Calculated properties

Task: estimate the HISS result for a neutral Te-site vacancy (site 5 of 5) in CdHg₅SeTe₅ (space group P1) (24-atom cell).
Answer: theoretical maximum gap around the Fermi energy 1.000 eV and theoretical energy gap between occupied and unoccupied states 1.000 eV